Calculated properties

HSE06 ΔSCF on r²SCAN+rVV10 geometries run on a-SiO2 with OH coverage of 4.1 nm⁻², C atom (in a molecule with no bond to the surface; bonded to 3 H and C) of intact adsorbed Si(nPr)(OMe)3, coverage 0.69 per nm² (remark: not checked against measurements; one small patch, and a learned potential made the glass; the surface is metastable, as it has a lower form) finished: core-level C 1s binding-energy shift (relative to C bonded to 3 H and C in gaseous Si(nPr)(OMe)3) = -0.96 eV